amorphous mixed oxide of indium, gallium and zinc in the atomic proportions 1:3:2, Ga atom (neighbours O at 1.85, 1.85, 1.87 and 2.00 Å; nearest metal Ga at 2.91 Å), defect-free quenched configuration #2 by r2SCAN ΔSCF (remark: not checked against measurements; a learned potential made the glass) -> ΔBE(Ga 2p) relative to the Ga mean in the defect-free film -0.14 eV
amorphous mixed oxide of indium, gallium and zinc in the atomic proportions 1:3:6, Ga atom (neighbours O at 1.83, 1.85 and 1.90 Å; H at 1.57 Å; nearest metal Zn at 3.05 Å; 1.57 Å from the defect) at an O vacancy holding two H (charge +2; as one H on metal and a hydroxyl; the missing O was bonded to 1 In, 1 Ga and 1 Zn; nearest metals Ga at 2.1 Å, Zn at 2.5 Å, In at 2.7 Å, Zn at 3.3 Å and Ga at 3.5 Å) by LAK ΔSCF on r2SCAN geometries (remark: not checked against measurements; a learned potential made the glass; without the cell's charged background, about 0.2 eV higher per unit of positive charge) -> ΔBE(Ga 2p) relative to the Ga mean in the defect-free film 0.13 eV
amorphous In-Ga oxide (In:Ga = 1:2), Ga atom (with a share of the trapped electrons; neighbours O at 1.89, 1.92 and 1.94 Å; nearest metal Ga at 2.72 Å; 1.59 Å from the defect) at an O vacancy (charge 0; the missing O was bonded to 1 In and 2 Ga; nearest metals Ga at 1.6 Å, Ga at 1.7 Å, In at 2.2 Å, In at 3.3 Å and Ga at 3.5 Å) by r2SCAN ΔSCF (remark: not checked against measurements; a learned potential made the glass) -> ΔBE(Ga 2p) relative to the Ga mean in the defect-free film -0.81 eV
InGaZnO4 in the amorphous phase, Ga atom (neighbours O at 1.82, 1.84, 1.85 and 1.90 Å; nearest metal Ga at 3.01 Å; 3.55 Å from the defect) at interstitial H (charge +1; as a hydroxyl; nearest metals Ga at 2.4 Å, In at 2.6 Å, Ga at 2.8 Å, Ga at 2.9 Å and Zn at 3.0 Å) by LAK ΔSCF on r2SCAN geometries (remark: not checked against measurements; a learned potential made the glass; includes a lasting rearrangement of the glass; without the cell's charged background, about 0.2 eV higher per unit of positive charge) -> ΔBE(Ga 2p) relative to the Ga mean in the defect-free film 0.32 eV
epitaxial Al0.25Ga0.75N on GaN(0001) with no misfit strain relaxation, Ga atom (bonded to 3 N at 1.86 to 1.87 Å; 2.4 Å from the defect's centre; 1.7 Å into the GaN from the interface at the N face (000-1) of GaN) at an N vacancy (charge +3; 0.9 Å into the GaN from the interface at the N face (000-1) of GaN) in a stack by HSE06 ΔSCF (remark: atoms' shifts narrowly missed their lab check; one small model of the interface; the alloy is an ordered stand-in) -> change in the same atom's Ga 2p binding energy on introducing the defect 1.92 eV
gallium zinc oxide (amorphous, 5 Ga per 1 Zn), Ga atom (neighbours O at 1.80, 1.84, 1.85 and 1.89 Å; nearest metal Ga at 3.01 Å), defect-free quenched configuration #2 by HSE06 ΔSCF on r2SCAN geometries (remark: not checked against measurements; a learned potential made the glass) -> ΔBE(Ga 2p) relative to the Ga mean in the defect-free film -0.03 eV
amorphous-SiO2/β-Ga2O3(-201) stack, Ga atom (bonded to 5 O at 1.82 to 2.16 Å; 0.4 Å into the β-Ga2O3 from the interface) in a stack by HSE06 ΔSCF (remark: atoms' shifts narrowly missed their lab check; one small model of the interface) -> Ga 2p core-level shift (CLS) referenced to the mean binding energy within the β-phase Ga2O3 -0.51 eV
amorphous mixed oxide of indium, gallium and zinc in the atomic proportions 2:1:1, Ga atom (with a share of the trapped electrons; neighbours O at 1.87, 1.90 and 1.98 Å; nearest metal In at 2.75 Å; 1.54 Å from the defect) at an O vacancy (charge 0; the missing O was bonded to 1 In, 1 Ga and 1 Zn; nearest metals Ga at 1.5 Å, In at 1.7 Å, Zn at 2.0 Å, Ga at 3.1 Å and Zn at 3.5 Å) by LAK ΔSCF on r2SCAN geometries (remark: not checked against measurements; a learned potential made the glass) -> ΔBE(Ga 2p) relative to the Ga mean in the defect-free film 0.04 eV